* Cl-terminated Si(100)-(2×1) (one Cl per dimer atom), etch step (*Ge)2(*GeCl)SiCl + HCl(g) → (*Ge)(*GeCl)SiCl2 + *GeH (HCl breaking the Si-Ge back bond; Ge in place of three of the site's Si neighbours), 1.18 nm² cell: rev-vdW-DF2//r2SCAN+rVV10 (remark: r2SCAN+rVV10 missed its lab check on barriers; a higher saddle may lie on the way) energy barrier from the adsorbed reactants to the transition state 1.59 eV, transition state energy ETS referenced to the free reactants 1.42 eV, reverse activation barrier 1.20 eV, overall activation barrier ΔE‡ (largest uphill difference between any state and a subsequent one) 1.59 eV
* α-quartz SiO2(0001) with 9.7 geminal silanols per nm², etch step (*O)2SiCl2 + Cl2(g) → (*O)SiCl3 + *OCl (Cl2 breaking the Si-O back bond), 1.44 nm² cell: RPBE//r2SCAN+rVV10 (remark: r2SCAN+rVV10 missed its lab check on barriers; a lower path may exist) energy barrier from the adsorbed reactants to the transition state 2.81 eV, transition state energy ETS referenced to the free reactants 2.98 eV, reverse activation barrier 0.14 eV, overall activation barrier ΔE‡ (largest uphill difference between any state and a subsequent one) 2.98 eV